Computed values

r2SCAN gives orthorhombic FOSc (Pbca, #61) a distance to the next valence band of 0.00 eV.
r2SCAN+rVV10 predicts that triclinic Ag2Br6ILi (P1, #1) has a distance to the next valence band of 0.36 eV.
r2SCAN+rVV10 gives orthorhombic BaGeHgS4 (Ama2, #40) a distance to the next valence band of 0.00 eV.
r2SCAN gives rhombohedral BaC2O6Zn (R-3, #148) a distance to the next valence band of 0.01 eV.
r2SCAN gives orthorhombic La3S6Sc (Pnnm, #58) a distance to the next valence band of 0.07 eV.
r2SCAN+rVV10 predicts that monoclinic BrCsF2Sn (Cm, #8) has a distance to the next valence band of 0.83 eV.
r2SCAN+rVV10 predicts that Ba5Sn2P6 (Pbam) has a distance to the next valence band of 0.00 eV.
r2SCAN predicts that orthorhombic H6PtSr2 (Cmce, #64) has a distance to the next valence band of 0.00 eV.
r2SCAN predicts that rhombohedral Cu2MgS8Sn3 (R-3m, #166) has a distance to the next valence band of 0.00 eV.
r2SCAN+rVV10 gives monoclinic AsBiCa4I2 (P2/m, #10) a distance to the next valence band of 0.24 eV.
r2SCAN predicts that triclinic CaGeO5Zr (P-1, #2) has a distance to the next valence band of 0.03 eV.
r2SCAN predicts that Li7PaO6 (P1) has a distance to the next valence band of 0.25 eV.
r2SCAN+rVV10 predicts that orthorhombic Br4Na2Pb (Cmmm, #65) has a distance to the next valence band of 0.87 eV.
r2SCAN+rVV10 predicts that orthorhombic BeLaRbSe3 (Cmcm, #63) has a distance to the next valence band of 0.00 eV.
r2SCAN predicts that monoclinic Ca2P2Zn (P21/c, #14) has a distance to the next valence band of 0.00 eV.
r2SCAN+rVV10 gives triclinic C14H10N4O3 (P-1, #2) a distance to the next valence band of 0.18 eV.
r2SCAN+rVV10 gives rhombohedral Cs4HoSe8Y3 (R-3m, #166) a distance to the next valence band of 0.00 eV.
r2SCAN predicts that Rb6Pd2O5 (Cm) has a distance to the next valence band of 0.12 eV.
r2SCAN predicts that trigonal AcK3Nb2O8 (P-3m1, #164) has a distance to the next valence band of 0.00 eV.
r2SCAN gives hexagonal F14Mg3Sr4 (P-62m, #189) a distance to the next valence band of 0.00 eV.
r2SCAN+rVV10 gives tetragonal BeI4Li2 (I-42m, #121) a distance to the next valence band of 0.00 eV.
r2SCAN+rVV10 gives monoclinic CsLiPbS2 (C2/m, #12) a distance to the next valence band of 0.17 eV.
r2SCAN+rVV10 predicts that Tl3Mg2Br7 (Cmmm) has a distance to the next valence band of 0.06 eV.
r2SCAN+rVV10 predicts that monoclinic Cs2PbSe4Zn2 (C2/m, #12) has a distance to the next valence band of 0.69 eV.